First-principles data

Calculations on ferroelectric t-PbZr₀.₅Ti₀.₅O₃(001) (space group P4mm) between O-terminated RuO₂(101) electrodes in short circuit (11 cation planes thick, ending in (Zr,Ti)O2, ordered alloy, rutile RuO2 strained to fit the film, abrupt single-domain model, at the interface that the polarization points away from) with r2SCAN+rVV10 (remark: not checked against measurements; the electrode is strained by up to 5.5%; an electrode reconstructed; the film reconstructed here) yield a number of contacts from film O to electrode Ru, normalized by interface area of 8.4 per nm², a length of the shortest contact between oxygen in the film and ruthenium in the electrode of 1.83 Å, an average O(film)–Ru(electrode) bond length of 2.06 Å, a number of contacts from film Ti to electrode O, normalized by interface area of 2.1 per nm², a length of the shortest contact between titanium in the film and oxygen in the electrode of 1.96 Å and an average Ti(film)–O(electrode) bond length of 2.10 Å.